compound	system	functional	remark	result
clean iridium (111) surface	ordered monolayer of the thiol C12H23F3S (R-SH → RS* + ½ H2, R = 12,12,12-trifluorododecyl)	r²SCAN+rVV10 on rev-vdW-DF2 geometries	this kind of calculation missed its lab check	surface coverage that minimizes the energy per molecule (out of 3.14, 3.93 and 4.49) 3.14 molecules/nm²
clean aluminum (111) surface	ordered monolayer of the thiol C12H23F3S (R-SH → RS* + ½ H2, R = 12,12,12-trifluorododecyl)	r²SCAN+rVV10 on rev-vdW-DF2 geometries	this kind of calculation missed its lab check	surface coverage that minimizes the energy per molecule (out of 3.63, 4.15 and 4.84) 3.63 molecules/nm²
bare Pd(111)	ordered monolayer of the amine C4H11N (R-NH2 → RNH2*, R = butyl)	rev-vdW-DF2	this kind of calculation missed its lab check; r2SCAN+rVV10's magnetism here may be an artefact	surface coverage that minimizes the energy per molecule (out of 3.81, 4.36 and 5.09) 3.81 molecules/nm²
pristine (110) surface of rutile SnO2	ordered monolayer of the alcohol C18H38O (R-OH → RO* + H*, R = octadecyl, H* on a surface anion)	rev-vdW-DF2	this kind of calculation missed its lab check; sensitive to the slab's thickness; at one density or more, protons moved, so the layer isn't quite the equation's product	surface coverage that minimizes the energy per molecule (out of 2.33, 3.11 and 4.66) 2.33 molecules/nm²
clean gold (111) surface	ordered monolayer of the carboxylic acid C8H8O2 (R-COOH → RCOO* + ½ H2, R = benzyl)	BEEF-vdW on rev-vdW-DF2 geometries	this kind of calculation missed its lab check; without the herringbone reconstruction	surface coverage that minimizes the energy per molecule (out of 3.43, 3.92 and 4.58) 3.43 molecules/nm²
bare (110) surface of RuAl	ordered monolayer of the phosphonic acid C12H27O3P (R-PO(OH)2 → RPO3H* + ½ H2, R = dodecyl)	BEEF-vdW on rev-vdW-DF2 geometries	this kind of calculation missed its lab check; r2SCAN+rVV10's magnetism here may be an artefact	grafting density that minimizes the energy per molecule (candidates 3.19 and 3.99) 3.99 molecules/nm²
bare tetragonal SrTiO3(001), TiO2-ended	ordered monolayer of the alcohol C8H18O (R-OH → RO* + H*, R = octyl, H* on a surface anion)	r²SCAN+rVV10 on rev-vdW-DF2 geometries	this kind of calculation missed its lab check	grafting density that minimizes the energy per molecule (candidates 3.3 and 4.95) 3.30 molecules/nm²
bare (10-10) surface of GaN	ordered monolayer of the phosphonic acid C2H7O3P (R-PO(OH)2 → RPO3H* + H*, R = ethyl, H* on a surface anion)	BEEF-vdW on rev-vdW-DF2 geometries	this kind of calculation missed its lab check; at one density or more, protons moved, so the layer isn't quite the equation's product	surface coverage that minimizes the energy per molecule (out of 2.43, 3.04 and 4.06) 3.04 molecules/nm²